Computed values

When Cu2Ni2Mo3O12 (space group C2/c, no. 15) is calculated with r2SCAN+U, the modulus of rigidity is 28 GPa and the modulus of elasticity is 73 GPa. When CuBe7Zn4 (space group P-3m1) is calculated with DFT (r2SCAN), the volume is 10.2 Å^3/atom. We ran hybrid DFT (HSE06) on AlTiAsO6 (space group P321, no. 150) and found that its formation energy is -2.41 eV atom⁻¹. When ScIrTe (space group F-43m, no. 216) is calculated with DFT (r2SCAN), the volume is 20.8 Å^3/atom. When Li3Zr6N2 (space group P-3m1, no. 164) (non-spin-polarized) is calculated with DFT (r2SCAN), the formation energy is -0.52 eV atom⁻¹. When Ta16SiSe8 (space group P4mm, no. 99) is calculated with r2SCAN+D4, the calculated energy gap is 0.00 eV. When scandium monogermanide (space group P6_3/mmc, no. 194) is calculated with DFT (r2SCAN), the modulus of rigidity is 48 GPa and the modulus of elasticity is 119 GPa. When the (110) half-Heusler ZrRuTe surface is calculated with RPBE (remark: on (110), nearest to Zr), the activation barrier Ea for dissociating gaseous N2 on the surface, calculated with the RPBE functional is 2.16 eV, the dissociation barrier of adsorbed N2 (RPBE) is 2.86 eV and the ETS for N2 dissociation in RPBE is 2.16 eV. When Ba3Y2MoO9 (space group Immm, no. 71) is calculated with DFT (r2SCAN), the volume is 15.5 Å^3/atom. We ran hybrid DFT (HSE06) on ordered YIn0.9375Al0.0625O3 (space group P-1, no. 2) and found that its calculated energy gap is 4.43 eV. When magnesium aluminium oxide (space group R3m, no. 160) is calculated with hybrid DFT (HSE06), the calculated lowest direct bandgap is 6.63 eV. We ran DFT (r2SCAN) on AgFeCl3 (space group R-3, no. 148) and found that its formation energy is -0.90 eV atom⁻¹.